Calculated properties

[DFT-HSE06] CsKTl2F4 [P2/m]: calculated band gap = 4.05 eV
[r2SCAN+rVV10] SrAg2PbCl8 [P-1]: field gradient Vzz (Pb) = -3.83 ×10²¹ V/m², field gradient's asymmetry (Pb) = 0.30
[r2SCAN+U] SrCa7Mn6Ti2O22 [#1]: nearest neighbours (Ti–O) = 1.75 Å, nearest neighbours (Mn–O) = 1.88 Å, nearest neighbours (Ca–O) = 2.26 Å, nearest neighbours (Sr–O) = 2.41 Å
[DFT-r2SCAN] Li2HgSnF8 [#65]: volume = 12.8 Å³/atom